First-principles data

rhombohedral ordered Sn0.25Ge0.75(11-20) surface in R-3, thickness t = 10.3 Å; HISS (remark: doubtful); electron work function 4.78 eV
hexagonal Sc2AsTe(11-20) surface in P6_3/mmc, thickness t = 9.8 Å; HSE12; electron work function 3.52 eV
FePt2Au, thin (11-20)-oriented layer, thickness ≈ 8 Å; LDA; electron work function 4.99 eV
ScPt2In in Fm-3m, (110) surface, 4.6 Å film; PBEsol (remark: doubtful); electron work function 4.00 eV
Zr3PdAu2Zn3 in P-62m, (10-10) surface, 19.3 Å film; vdW-DF3-opt1; electron work function 4.28 eV
hexagonal iron germanium telluride in P6_3/mmc, 2D slab, 2 layers thick; TM; electron work function 4.31 eV
cubic Pd2ZnIn(110) surface in Fm-3m, thickness t = 8.9 Å; LDA; electron work function 4.97 eV
orthorhombic La2CuSn6(010) surface in Amm2, thickness t = 4.5 Å; HSE06; electron work function 4.29 eV